Simulation summary

Formula; Space group; Case; Method; Remark; Result; experiment
RbTlS4(103) surface; P4/nbm; -; r2SCAN+rVV10; perhaps lowered by a distortion; surface energy 0.36 J/m2; -
ZrCu6Si2(112) surface; P4/mmm; -; RPBE; -; surface energy 1.14 J/m2; -
Sc2MgO; P63/mmc; -; r2SCAN+rVV10; -; formation energy -1.60 eV/atom; -
Ca4Zr4Ge7O24(CO4); P1; -; r2SCAN; -; "shear modulus 56 GPa; Young's modulus 149 GPa"; -
TaWN; P4/nmm; -; r2SCAN; -; magnetic moment 0.00 μB/atom; -
mariinskite (BeCr2O4); -; (101) slab; r2SCAN+U; -; surface energy 2.13 J/m2; -
Lu16TaV15O64; I-4m2; -; r2SCAN; -; "density 6.43 g/cm³; energy above competing phases 11 meV/atom; cohesive energy 6.68 eV/atom"; -
SrGa2O4(011) surface; Ama2; -; r2SCAN; may be polar; surface energy 1.25 J/m2; -
CuMg2InSe4; I-42m; -; HSE06; -; calculated band gap 1.87 eV; -
Sn15GeH64; P1; -; rev-vdW-DF2; -; "density 2.52 g/cm³; energy above competing phases 267 meV/atom"; -
Sc2CS; R-3m; -; r2SCAN+rVV10; -; volume 15.1 Å³/atom; -
Y4CoSe3(121) surface; P2/c; -; r2SCAN; on (121), with the saddle 0.79 eV below the gas; barrier to splitting gaseous H2O in r2SCAN 0.00 eV; -
rock salt PbSe(110) surface; -; -; r2SCAN; -; surface energy 0.31 J/m2; -
Y3ZrO6; P21/m; -; a learned potential, harmonic, on a structure that the potential relaxed and DFT didn't; -; "lowest optical phonon at Γ (negative if imaginary) by a learned potential 58 cm⁻¹; highest phonon at Γ without the LO shift by a learned potential 616 cm⁻¹; lowest phonon among the waves that double the cell (negative if imaginary) by a learned potential -212 cm⁻¹; most imaginary phonon (negative, or 0 if there is none) by a learned potential -212 cm⁻¹; top of the phonon spectrum by a learned potential 616 cm⁻¹"; -
CsSr2Nb3O10; P4/mmm; -; G0W0 with spin-orbit coupling; -; calculated band gap 3.28 eV; -
ungemachite (K3Na8Fe(NO3)2(SO4)6·6H2O); -; -; r2SCAN+U+rVV10; -; "density 2.35 g/cm³; energy above competing phases -5 meV/atom"; density 2.287 g/cm³ (ungemachite, measured specific gravity)